With DFT-PBEsol, we obtain for Ni3Pd3InSn (space group Pmm2) a near-Fermi-level density of states (DOS, window half-width ≈ 0.2 eV) of 1.138 states/eV per atom, a spin polarization near the Fermi level of -43.84 % and a max. atomic spin moment ms of 0.677 μB.
With vdW-DF-cx, we obtain for FeTaP2I2 (space group P-6m2) (+0.8% biaxial strain in the (0001) plane) a near-Fermi-level density of states (DOS, window half-width ≈ 0.2 eV) of 0.647 states/eV per atom, a spin polarization near the Fermi level of -35.58 % and a max. atomic spin moment ms of 1.283 μB.
Calculations on BiFe2SbO6 (space group Cm) (+2% biaxial strain in the (100) plane) with DFT (LDA) yield a near-Fermi-level density of states (DOS, window half-width ≈ 0.2 eV) of 0.117 states/eV per atom, a spin polarization near the Fermi level of -10.57 % and a max. atomic spin moment ms of 3.483 μB.
With DFT (LDA), we obtain for ZrVSi2 (space group Pmn21) a near-Fermi-level density of states (DOS, window half-width ≈ 0.2 eV) of 0.662 states/eV per atom.